Formula & Symmetry & System & Theory & Remark & Result \\
\hline
a-HfO$_{2}$ (6.7 F/nm²) & - & N atom (bonded to 2 C and Hf) of intact adsorbed HfCp(NMe2)3, θ = 0.84 nm⁻² & HSE06 ΔSCF on r2SCAN+rVV10 geometries & not checked against measurements; one small patch, and a learned potential made the glass; the surface is metastable, as it has a lower form & N 1s CLS referenced to N bonded to 2 C and Hf in free CpHf(NMe2)3, average of 3 like atoms 0.85 eV \\
wurtzite AlN & P6$_{3}$mc & (Zr$_{\mathrm{Al}}$ + N$_{\mathrm{i}}$) complex, charge 0, atom: N with 1 N at 1.48 Å, 2 Al at 1.78 to 1.91 Å and 1 Zr at 2.08 Å, part of the defect & PBEsol ΔSCF on r2SCAN geometries & such values missed their lab check; less sure, as charge may have moved towards the hole & N 1s BE shift vs. pristine crystal 0.24 eV \\
Ru(0001) with 1 ML of H in fcc sites & - & N atom (in C16H41HfN4, which has no bond to the surface; bonded to H, 2 C and Hf) of reacted Hf(NEt2)4 (turned into C16H41HfN4 (with H from the slab, with no bond to the surface)), θ = 0.63 nm⁻² & RPBE ΔSCF on r2SCAN+rVV10 geometries & not checked against measurements; other products may be lower; the hole is probably overscreened in this small cell & core-level N 1s binding-energy shift (relative to N bonded to 2 C and Hf in gaseous Hf(NEt2)4, after adding the adsorbate-free surface's work function) 3.18 eV \\
Si$_{3}$N$_{4}$/GaN (polar faces) & - & N atom (bonded to 3 Si at 1.69 to 2.08 Å; 2.3 Å from the defect's centre; 3.1 Å into the amorphous Si3N4 from the interface at the N face (000-1) of GaN) at interstitial H (charge -1; 1.0 Å into the amorphous Si3N4 from the interface at the N face (000-1) of GaN) in a stack & PBEsol ΔSCF on HSE06 geometries & atoms' shifts narrowly missed their lab check; one small model of the interface; includes this model's interface dipole & E$_{B}$(N 1s) − ⟨E$_{B}$⟩(N 1s inside defect-free GaN) -1.00 eV; initial-state contribution to the N 1s core-level shift relative to the mean line position inside defect-free GaN -1.65 eV; core-hole screening term in the nitrogen 1s photoemission shift from the mean line inside the GaN before the defect is introduced 0.65 eV \\
m-phase HfO$_{2}$(001) contacted on both sides by TaN(001) & - & N atom (bonded to 5 Ta at 2.07 to 2.70 Å; 3.2 Å from the defect's centre; in the electrode's outer plane) at C on O's site (2.2 Å into the monoclinic HfO2(001) from the electrode's outer plane) in a stack & r2SCAN ΔSCF & atoms' shifts narrowly missed their lab check; one small model of the interface; the stack has a lower, rebuilt form & XPS binding-energy shift of N 1s from the same atom's defect-free value -0.45 eV \\
SiO$_{2}$ (amorphous, Si-CH$_{3}$ coverage 4.1 nm⁻²) & - & N atom (in a molecule with no bond to the surface; bonded to 2 C and Zr; one of 3 alike) of intact adsorbed ZrCp(NMe2)3, θ = 0.69 nm⁻² & PBEsol ΔSCF on r2SCAN+rVV10 geometries & not checked against measurements; one small patch, and a learned potential made the glass & shift in N 1s binding energy from N bonded to 2 C and Zr in gas-phase ZrCp(NMe2)3 (mean over 3 atoms) -0.79 eV \\
pseudomorphic Al0.25Ga0.75N on GaN(0001) & - & N atom (bonded to 4 Ga at 1.95 to 2.08 Å; 3.0 Å from the defect's centre; 6.2 Å into the GaN from the interface at the N face (000-1) of GaN) at an N vacancy (charge -1; 6.2 Å into the GaN from the interface at the N face (000-1) of GaN) in a stack & PBEsol ΔSCF on HSE06 geometries & atoms' shifts narrowly missed their lab check; one small model of the interface; the alloy is an ordered stand-in & E$_{B}$(N 1s) − ⟨E$_{B}$⟩(N 1s inside defect-free GaN) -0.38 eV; initial-state contribution to the N 1s core-level shift relative to the mean line position inside defect-free GaN -0.20 eV; core-hole screening term in the nitrogen 1s photoemission shift from the mean line inside the GaN before the defect is introduced -0.18 eV \\
pristine aluminum (111) substrate & - & N atom (in NH2; bonded to 2 H, and to 2 Al of the surface) of the adsorbed product of the step NH3 → NH2* + H* (NH3 dissociates at a bond to H), θ = 0.91 nm⁻² & RPBE ΔSCF on r2SCAN+rVV10 geometries & not checked against measurements; the product may have lower forms & N 1s BE shift from N with 3 bonded H neighbors in NH$_{3}$ vapor (WF of the adsorbate-free surface added) -3.02 eV \\
Si$_{3}$N$_{4}$-covered Si(111) & - & N atom (bonded to 1 H at 1.01 Å and 2 Si at 1.69 to 1.73 Å; 3.2 Å from the defect's centre; 5.0 Å into the amorphous Si3N4 from the other interface) at an N vacancy (charge 0; spin moment 1 μB; 4.2 Å into the amorphous Si3N4 from the interface) in a stack & r2SCAN ΔSCF on HSE06 geometries & atoms' shifts narrowly missed their lab check; one small model of the interface; the mean of any spin-split line; atoms move off their sites & XPS binding-energy shift of N 1s from the same atom's defect-free value -2.00 eV \\
hydroxylated monoclinic ZrO2(-111), with 4.5 bridging OH per nm² & - & N atom (in C7H11HfN; bonded to 2 C and Hf, and to Zr of the surface) of the adsorbed product of the step O-H* + O-Hf(C5H5)(NMe2)2* → (O)2Hf(C5H5)(NMe2)* + HNMe2 (earlier: HfCp(NMe2)3 binds at O-H and loses NMe2 as HNMe2), coverage 0.75 per nm² & HSE06 ΔSCF on r2SCAN+rVV10 geometries & not checked against measurements; the product may have lower forms & N 1s CLS referenced to N bonded to 2 C and Hf in free CpHf(NMe2)3, average of 3 like atoms 0.05 eV \\
Al$_{2}$O$_{3}$/GaN(0001) stack & - & N atom (bonded to 3 Ga at 1.84 to 1.87 Å; 2.0 Å from the defect's centre; 4.2 Å into the GaN from the interface at the Ga face (0001) of GaN) at a Ga vacancy (charge +2; spin moment 1 μB; 3.4 Å into the GaN from the interface at the Ga face (0001) of GaN) in a stack & HSE06 ΔSCF & atoms' shifts narrowly missed their lab check; one small model of the interface; the glass has partly ordered; the mean of any spin-split line; includes a wider rearrangement of the stack; atoms move off their sites; not converged with the cell's size & E$_{B}$(N 1s) − ⟨E$_{B}$⟩(N 1s inside defect-free GaN) -1.32 eV \\
pristine titanium (0001) substrate & - & N atom (in C2H6N; bonded to 2 C, and to 2 Ti of the surface) of reacted SiMe2(NMe2)2 (split into C4H10NSi (on Ti), 2 × H (on Ti) and C2H6N (on Ti)), θ = 0.84 nm⁻² & PBEsol ΔSCF on r2SCAN+rVV10 geometries & not checked against measurements; other products may be lower & vacuum-referenced N 1s binding-energy shift (work function of the adsorbate-free surface added) vs. gas-phase SiMe2(NMe2)2 (N bonded to 2 C and Si) -0.59 eV \\
SiO2 on the polar faces of Al0.25Ga0.75N & - & N atom (bonded to 1 Si at 1.80 Å and 3 Ga at 2.00 to 2.02 Å; 3.3 Å from the defect's centre; 0.5 Å into the Al0.25Ga0.75N from the interface at the N face (000-1) of Al0.25Ga0.75N) at an N dangling bond (backed by two Al and one Ga) with O in place of the N (charge 0; 1.0 Å into the Al0.25Ga0.75N from the interface at the N face (000-1) of Al0.25Ga0.75N) in a stack & r2SCAN ΔSCF on HSE06 geometries & atoms' shifts narrowly missed their lab check; one small model of the interface & E$_{B}$(N 1s) − ⟨E$_{B}$⟩(N 1s inside defect-free Al$_{0.25}$Ga$_{0.75}$N) 1.02 eV \\
bare TiN(100) surface & - & N atom (in C10H24N3W; bonded to 2 C and W, and to Ti of the surface) of the adsorbed product of the step W(NtBu)2(NMe2)2 → W(NtBu)2(NMe2)* + NMe2*, θ = 0.86 nm⁻² & RPBE ΔSCF on r2SCAN+rVV10 geometries & not checked against measurements; the product may have lower forms & core-level N 1s binding-energy shift (relative to N bonded to 2 C and W in gaseous W(NtBu)2(NMe2)2, after adding the adsorbate-free surface's work function) -1.41 eV \\
Si$_{3}$N$_{4}$/Al$_{0.25}$Ga$_{0.75}$N (polar faces) & - & N atom (bonded to 3 Si at 1.66 to 1.76 Å; 5.3 Å from the defect's centre; 5.4 Å into the amorphous Si3N4 from the interface at the metal face (0001) of Al0.25Ga0.75N) at an N vacancy (charge -1; 3.7 Å into the amorphous Si3N4 from the interface at the N face (000-1) of Al0.25Ga0.75N) in a stack & PBEsol ΔSCF on HSE06 geometries & atoms' shifts narrowly missed their lab check; one small model of the interface & XPS binding-energy shift of N 1s from the same atom's defect-free value -0.08 eV; initial-state contribution to the N 1s core-level shift relative to the same atom without the defect -0.08 eV; contribution of final-state screening to the nitrogen 1s XPS shift compared with the same atom without the defect 0.00 eV \\
amorphous InGaZnO$_{4}$ with a surface OH density of 6.9 nm⁻² & - & N atom (in C4H13N2OTi; bonded to 2 C and Ti) of the adsorbed product of the step O-Ti(NMe2)3* + H2O → O-Ti(NMe2)2(OH)* + HNMe2 (earlier: Ti(NMe2)4 binds at O-H and loses NMe2 as HNMe2), θ = 0.86 nm⁻² & HSE06 ΔSCF on r2SCAN+rVV10 geometries & not checked against measurements; one small patch, and a learned potential made the glass; the surface is metastable, as it has a lower form; the product may have lower forms & N 1s binding energy minus that of N bonded to 2 C and Ti in gas-phase Ti(NMe2)4 -0.11 eV \\
adsorbate-free Ge(100) with buckled Ge-Ge dimers in a p(2×2) arrangement & - & N atom (in C4H13N2Si; bonded to 2 C and Si) of the adsorbed product of the step SiH(NMe2)3 → SiH(NMe2)2* + NMe2*, θ = 0.78 nm⁻² & HSE06 ΔSCF on r2SCAN+rVV10 geometries & not checked against measurements; the product may have lower forms & ΔBE(N 1s) vs. N bonded to 2 C and Si in SiH(NMe2)3(g) 0.17 eV \\
pristine molybdenum (110) substrate & - & N atom (in C8H24N4Ta; bonded to 2 C and Ta; one of 2 alike) of reacted Ta(NMe2)5 (split into C8H24N4Ta (on Mo) and C2H6N (on Mo)), θ = 0.89 nm⁻² & PBEsol ΔSCF on r2SCAN+rVV10 geometries & not checked against measurements; other products may be lower; the hole is probably overscreened in this small cell; a charge-transfer final state, so the main line may lie higher & core-level N 1s binding-energy shift (relative to N bonded to 2 C and Ta in gaseous Ta(NMe2)5, a mean over 5 such atoms, after adding the adsorbate-free surface's work function) -0.07 eV \\
Al$_{2}$O$_{3}$/Al$_{0.25}$Ga$_{0.75}$N(0001) stack & - & N atom (bonded to 3 Ga at 1.86 to 1.88 Å; 0.0 Å from the defect's centre; 1.0 Å into the Al0.25Ga0.75N from the interface at the N face (000-1) of Al0.25Ga0.75N) at an N dangling bond (backed by three Ga) (charge -1; 1.0 Å into the Al0.25Ga0.75N from the interface at the N face (000-1) of Al0.25Ga0.75N) in a stack & r2SCAN ΔSCF on HSE06 geometries & atoms' shifts narrowly missed their lab check; one small model of the interface; the glass has partly ordered & E$_{B}$(N 1s) − ⟨E$_{B}$⟩(N 1s inside defect-free Al$_{0.25}$Ga$_{0.75}$N) -1.53 eV \\
(OH + H)/Si(100)-(2×1) (one pair per dimer, all OH on one side of the row) & - & N atom (in C12H31MoN4; bonded to H, 2 C and Mo; donating an H bond to O) of reacted Mo(NtBu)2(NMe2)2 (turned into C12H31MoN4 (with H from the slab, on O)), θ = 0.42 nm⁻² & PBEsol ΔSCF on r2SCAN+rVV10 geometries & not checked against measurements; the surface is metastable, as it has a lower form; other products may be lower & N 1s CLS relative to N bonded to 2 C and one Mo in free bis(tert-butylimido)bis(dimethylamido)molybdenum 1.21 eV \\
bare NiSi(010), in the setting Pnma, whose b is the shortest axis & - & N atom (bonded to H, C and Si) of intact adsorbed SiH2(NHtBu)2, coverage 0.44 per nm² & PBEsol ΔSCF on r2SCAN+rVV10 geometries & not checked against measurements; the thin slab distorts; the surface is metastable, as it has a lower form & core-level N 1s binding-energy shift (relative to N bonded to H, C and Si in gaseous SiH2(NHtBu)2, after adding the adsorbate-free surface's work function) -0.25 eV \\
clean Si$_{0.5}$Ge$_{0.5}$(100)-p(2×2) with buckled dimers & - & N atom (in C6H18N3Sn; bonded to 2 C and Sn, and to Si of the surface) of reacted Sn(NMe2)4 (split into C6H18N3Sn (on Ge and Si) and C2H6N (on Si)), θ = 0.82 nm⁻² & r2SCAN ΔSCF on r2SCAN+rVV10 geometries & not checked against measurements; one random arrangement of the alloy; other products may be lower & XPS chemical shift of N 1s relative to nitrogen bonded to 2 C and Sn in gaseous tetrakis(dimethylamino)tin 0.90 eV; initial-state contribution to the N 1s core-level shift relative to N bonded to 2 C and Sn in gas-phase Sn(NMe2)4 2.85 eV; final-state (screening) part of the N 1s shift relative to N bonded to 2 C and Sn in gaseous Sn(NMe2)4 -1.95 eV \\
gaseous trimethylamine (NMe3) & - & N atom (bonded to 3 C), molecule in isolation & all-electron r2SCAN ΔSCF on r2SCAN+rVV10 geometries & - & N 1s BE shift from N with 3 bonded H neighbors in NH$_{3}$ vapor -0.76 eV \\
Al$_{2}$SiO$_{5}$/GaN(0001) stack & - & N atom (bonded to 1 Si at 1.70 Å and 3 Ga at 2.02 to 2.08 Å; bonded to the added Si; 1.5 Å into the GaN from the interface at the Ga face (0001) of GaN) at a Ga dangling bond (backed by three N) with Si in place of the Ga (charge +2; 1.4 Å into the GaN from the interface at the Ga face (0001) of GaN) in a stack & HSE06 ΔSCF & atoms' shifts narrowly missed their lab check; one small model of the interface & XPS binding-energy shift of N 1s from the same atom's defect-free value 1.83 eV \\